* Ba7Sr6HgO28 in No. 2: DFT-HSE06 calculated bandgap energy 3.27 eV
* Mn4Si7 in No. 116: DFT-HSE06 calculated bandgap energy 0.94 eV [experiment: band gap 0.6 eV (from intrinsic conduction above 500 C, compositions MnSi1.73 to MnSi1.75)]
* Pt4HgTe3 in No. 6: DFT-r2SCAN calculated bandgap energy 0.00 eV
* InPb7Te8 in No. 225: r²SCAN+rVV10 calculated bandgap energy 0.00 eV
* MoCr5Sc4O24 in No. 1: DFT-HSE06 calculated bandgap energy 3.17 eV
* BiGa8As7 in No. 216: DFT-HSE06 calculated bandgap energy 0.65 eV
* GdLi2SiO3N in No. 8: DFT-HSE06 calculated bandgap energy 5.28 eV
* BiAsO3 in No. 14: DFT-HSE06 calculated bandgap energy 3.72 eV
* SnSr5Sb2 in No. 63: HSEsol calculated bandgap energy 0.00 eV
* CuLiNaRbTe2 in No. 99: HSE06+D3 calculated bandgap energy 1.91 eV
* SiB6CP6 in No. 160: r²SCAN+rVV10 calculated bandgap energy 0.91 eV
* Cd8CuAg15Ge8Se32 in No. 1: HSEsol calculated bandgap energy 0.91 eV
* Cs6K6Ge8Ta6Si4O45 in C2: DFT-HSE06 calculated bandgap energy 5.34 eV
* ZrGeO4 in I41/amd: DFT-HSE06 calculated bandgap energy 6.31 eV
* GaZn2Sr2LiN4 in No. 11: DD-RSH-CAM with spin-orbit coupling calculated bandgap energy 2.60 eV
* V12AuAg11F72 in No. 10: DFT-HSE06 calculated bandgap energy 1.67 eV